First-principles data

ordered GaSe0.5S0.5, isolated sheet; r²SCAN; IP: 6.22 eV
ordered Sc0.4In0.2Ga0.4N (001) (C2/m, No. 12), 9.9-Å-thick slab; GGA-PBEsol; IP: 5.34 eV